Calculated properties

| Formula | Symmetry | Case | Functional | Remark | Result |
|---|---|---|---|---|---|
| wurtzite GaN | P63mc | Ge on Ga's site next to interstitial F, charge +1, spin 1/2, about C1 symmetry, nucleus: Ga with 4 N at 1.95 to 1.97 Å, 2.65 Å from the atom with the most spin | hybrid DFT (HSE06) | this charge is never the stable one | quadrupole coupling eQVzz/h of ⁶⁹Ga -3.06 MHz; field-gradient asymmetry η 0.84; net spin on the atom (in its Voronoi cell) -0.001 electrons; net s spin on the atom (in its PAW sphere) -0.002 electrons; net p spin on the atom (in its PAW sphere) -0.005 electrons; net d spin on the atom (in its PAW sphere) 0.003 electrons |
| monoclinic Ga2O3 | - | Ca–Li complex (Ca_Ga–Li_Ga), charge -2, spin 1/2, on the Ga site with 4 O at a mean 1.84 Å and the Ga site with 6 O at a mean 2.00 Å, about C1 symmetry, nucleus: Ga with 6 O at 1.84 to 2.12 Å, 4.14 Å from the atom with the most spin | DD-PBE0 on HSE06 geometries | - | quadrupole coupling eQVzz/h of ⁶⁹Ga -26.7 MHz; net spin on the atom (in its Voronoi cell) 0.000 electrons |